Within r²SCAN, the (001) surface of BeCdP4Si2 (space group I-4, No. 82) (terminated by half a layer of CdSi over 2 P) is found to have a mean surface energy of 1.19 J/m², an empty surface states below conduction bottom of 0.72 eV and a mean tensile surface stress averaged over directions of 1.9 N/m.
Within HSE, a substitutional Sn impurity at the Sb site (SnSb) in RhSbZr (space group F-43m, No. 216) is found to have a transition level above valence band (0/-1) of 0.03 eV and a transition level below conduction band (0/-1) of 1.51 eV.
The (001) surface of Mn2Ir (space group Cmcm) (ending in Mn2Ir over Mn2Ir) was studied in r²SCAN, where its work function equals 4.30 eV.
Within r²SCAN, Fe migration by the interstitial mechanism in MoS2 (space group P63/mmc) (bulk 2H, charge +1, unpaired electrons: 3) is found to have a migration barrier (within the (0 0 1) plane) of 0.46 eV.
Within r2SCAN+rVV10, the (110) surface of Mg4STe3 (space group Pmn21, No. 31) (terminated by Te over Mg and Te, from the bulk band edges) is found to have an electron affinity of 3.22 eV.
A dilute Si solute in L10 MnPd was studied in r²SCAN (remark: it replaces Mn), where its heat of solution at saturation equals 0.86 eV and its change of volume equals -1.6 Å³ per solute atom.
Within DD-RSH-CAM, a substitutional Mg impurity at the Lu site (MgLu) in M-type LuO4Ta (space group C2/c, No. 15) is found to have a transition level above valence band (+3/+2) of 0.87 eV and a transition level below conduction band (+3/+2) of 6.07 eV.
Within r²SCAN, the (010) surface of FeMn3Ta4 (space group Pmmm, No. 47) (terminated by Ta2Mn2 over Ta2MnFe) is found to have a work function of 4.81 eV.